## Ni2Al3 [P-3m1], F trapped at a vacancy of Ni, F next to 2 Al
r2SCAN meta-GGA results
shortest F-Al interatomic distance: 1.77 Å
d(F–V_Ni) with the vacancy at the nearest ideal Ni site: 1.09 Å

## F at the grain boundary of a Σ3 (112)[1-10] symmetric tilt bicrystal of fcc Al, solute in place of Al, solute density per area 1.28 nm⁻²
r2SCAN meta-GGA results
d<sub>min</sub>(F-Al): 1.85 Å
normal expansion relative to the clean grain boundary: -0.03 Å